With r2SCAN meta-GGA, we obtain for TaFeCoSn [F-43m] an interband contribution to ε2 at 3 eV of 27 and an interband contribution to ε2 at 5 eV of 10.

Calculations on Cu1 Hf1 S4 Sn1 [Imma] with r2SCAN meta-GGA yield an interband contribution to ε2 at 0.5 eV of 3.8, an interband contribution to ε2 at 0.75 eV of 0.96, an interband contribution to ε2 at 1 eV of 0.86, an interband contribution to ε2 at 1.25 eV of 2.6, an interband contribution to ε2 at 1.5 eV of 5.6 and an interband contribution to ε2 at 2 eV of 9.1.

Calculations on In2 Pd5 Y1 [I4/mmm] with r2SCAN meta-GGA yield an interband contribution to ε2 at 3 eV of 16 and an interband contribution to ε2 at 5 eV of 8.0.

With r2SCAN meta-GGA, we obtain for Ge7 Mg6 Ni16 [Fm-3m] an interband contribution to ε2 at 3 eV of 9.3 and an interband contribution to ε2 at 5 eV of 6.7.

With r2SCAN meta-GGA, we obtain for Ag3TiS4 [I-42m] an interband contribution to ε2 at 3 eV of 9.3 and an interband contribution to ε2 at 5 eV of 2.2.

Calculations on In1 Sr1 Zn1 [Pnma] with r2SCAN meta-GGA yield an interband contribution to ε2 at 3 eV of 12 and an interband contribution to ε2 at 5 eV of 4.0.

With r2SCAN meta-GGA, we obtain for Al12 Ba2 Pd7 [P-6] an interband contribution to ε2 at 3 eV of 15 and an interband contribution to ε2 at 5 eV of 5.9.

Calculations on Ba1 Ge2 Ni2 [Cmcm] with r2SCAN meta-GGA yield an interband contribution to ε2 at 0.5 eV of 21, an interband contribution to ε2 at 0.75 eV of 20, an interband contribution to ε2 at 1 eV of 20, an interband contribution to ε2 at 1.25 eV of 27, an interband contribution to ε2 at 1.5 eV of 27 and an interband contribution to ε2 at 2 eV of 11.

With r2SCAN meta-GGA, we obtain for Pd6 Pt1 Sc1 [P4/mmm] an interband contribution to ε2 at 3 eV of 15 and an interband contribution to ε2 at 5 eV of 6.3.

With r2SCAN meta-GGA, we obtain for Ir3 Pd1 Y4 [P4/mmm] an interband contribution to ε2 at 0.5 eV of 75, an interband contribution to ε2 at 0.75 eV of 59, an interband contribution to ε2 at 1 eV of 41, an interband contribution to ε2 at 1.25 eV of 27, an interband contribution to ε2 at 1.5 eV of 19 and an interband contribution to ε2 at 2 eV of 9.6.

With r2SCAN meta-GGA, we obtain for Ir2PdZn8 [Immm] an interband contribution to ε2 at 0.5 eV of 77, an interband contribution to ε2 at 0.75 eV of 39, an interband contribution to ε2 at 1 eV of 34, an interband contribution to ε2 at 1.25 eV of 26, an interband contribution to ε2 at 1.5 eV of 25 and an interband contribution to ε2 at 2 eV of 18.

With r2SCAN meta-GGA, we obtain for Ca1 La1 Sn1 [P4/nmm] an interband contribution to ε2 at 0.5 eV of 15, an interband contribution to ε2 at 0.75 eV of 9.8, an interband contribution to ε2 at 1 eV of 10, an interband contribution to ε2 at 1.25 eV of 12, an interband contribution to ε2 at 1.5 eV of 14 and an interband contribution to ε2 at 2 eV of 16.